We ran r2SCAN meta-GGA on an In atom (with a share of the trapped electrons; neighbours O at 2.10, 2.11, 2.17 and 2.18 Å; nearest metal In at 2.86 Å; 2.38 Å from the defect) at an O vacancy holding one H (charge -1; as H on metal; the missing O was bonded to 2 In and 1 Ga; nearest metals In at 1.8 Å, Ga at 2.1 Å, In at 2.4 Å, In at 3.5 Å and Ga at 3.5 Å) in InGaZnO$_4$ (amorphous, quench rate = 270 K/ps) (remark: such values missed their lab check, which had only other elements; a learned potential made the glass; it may ionize in a larger cell; metals trap two of the electrons, and in HSE06 such forms are almost never as stable as charge +1) and found that its C_Q(¹¹⁵In) is 179 MHz and its EFG asymmetry parameter η is 0.32.